Computed values

At the HSE06 on r²SCAN geometries level, a Ga atom (bonded to 4 O; 2.36 Å from the defect) at an O vacancy (charge +2; the missing O was bonded to 3 In and 1 Ga; nearest metals In at 2.2 Å, Ga at 2.4 Å, In at 2.4 Å, In at 2.6 Å and Ga at 3.4 Å) in amorphous InGaZnO4 (remark: such values missed their lab check; a learned potential made the glass) shows a quadrupole coupling C_Q of ⁷¹Ga of -22.5 MHz.